Calculated properties

Calculations on the short-circuited Cr/o-Hf$_{0.5}$Zr$_{0.5}$O$_2$/Cr heterostructure (polar Pca2_1 phase, all layers (111)-oriented) (6 cation planes thick, ordered alloy, bcc Cr strained to fit the film, abrupt single-domain model, polarization counted from cubic fluorite) with r2SCAN+rVV10 (remark: not checked against measurements; the electrode is strained by up to 6.0%; sensitive to spin) yield a dielectric displacement at the film centre of 39.3 μC cm⁻².
With r2SCAN+rVV10, we obtain for WZ AlN(0001) between (0001)-oriented ruthenium plates with no voltage across them (6 cation planes thick, hcp Ru strained to fit the film, abrupt single-domain model) (remark: not checked against measurements; the film is so thin that its interfaces distort its middle; sensitive to the k-mesh) a dielectric displacement at the film centre of 136.1 μC cm⁻².
Calculations on a short-circuited metal-ferroelectric-metal stack of orthorhombic Pca2_1 Hf$_{0.5}$Zr$_{0.5}$O$_2$(001) with SrO-terminated SrVO$_3$(001) on both sides (8 cation planes thick, ordered alloy, cubic perovskite SrVO3 strained to fit the film, abrupt single-domain model, polarization counted from cubic fluorite) with r2SCAN+rVV10 (remark: not checked against measurements; the electrode is strained by up to 6.8%; sensitive to spin) yield a dielectric displacement at the film centre of 62.7 μC cm⁻².
With r2SCAN+rVV10, we obtain for a short-circuited SrNbO$_3$/KNbO$_3$/SrNbO$_3$ (001) capacitor with a tetragonal P4mm film and NbO$_2$-terminated electrodes (17 cation planes thick, ending in KO, cubic perovskite SrNbO3 strained to fit the film, abrupt single-domain model, polarity named as it started) (remark: not checked against measurements; the film lost most of its polarization as it relaxed; sensitive to the k-mesh; carriers spilled into the film in r2SCAN+rVV10, so barriers and fields reflect a pinned band edge, not the interface; rough, as the potential in the film isn't linear) a dielectric displacement at the film centre of 8.5 μC cm⁻².
With r2SCAN+rVV10, we obtain for a RuO$_2$(110)/BaTiO$_3$(001)/RuO$_2$(110) capacitor (P4mm film, O-terminated electrodes) under short-circuit conditions (11 cation planes thick, ending in TiO2, rutile RuO2 strained to fit the film, abrupt single-domain model) (remark: not checked against measurements; sensitive to spin) a dielectric displacement at the film centre of 19.6 μC cm⁻².
With r2SCAN+rVV10, we obtain for a short-circuited TiC(001)/KNbO$_3$(001)/TiC(001) heterostructure with KNbO$_3$ in the tetragonal P4mm phase (17 cation planes thick, ending in KO, rock-salt TiC strained to fit the film, abrupt single-domain model) (remark: not checked against measurements; the electrode is strained by up to 8.1%; sensitive to the k-mesh; carriers spilled into the film in r2SCAN+rVV10, so barriers and fields reflect a pinned band edge, not the interface) a dielectric displacement at the film centre of 17.1 μC cm⁻².
With r2SCAN+rVV10, we obtain for a T-phase (P4mm) KNbO$_3$ (001) layer between two grounded Al (001) contacts (16 cation planes thick, ending in NbO2 below and KO above, fcc Al strained to fit the film, abrupt single-domain model, polarized away from the top interface) (remark: not checked against measurements; an electrode reconstructed; sensitive to the k-mesh; carriers spilled into the film in r2SCAN+rVV10, so barriers and fields reflect a pinned band edge, not the interface) a dielectric displacement at the film centre of 27.7 μC cm⁻².
With r2SCAN+rVV10, we obtain for a short-circuited SrMoO$_3$/PbTiO$_3$/SrMoO$_3$ (001) capacitor with a tetragonal P4mm film and MoO$_2$-terminated electrodes (17 cation planes thick, ending in PbO, cubic perovskite SrMoO3 strained to fit the film, abrupt single-domain model) (remark: not checked against measurements; sensitive to the k-mesh; carriers spilled into the film in r2SCAN+rVV10, so barriers and fields reflect a pinned band edge, not the interface) a dielectric displacement at the film centre of 68.6 μC cm⁻².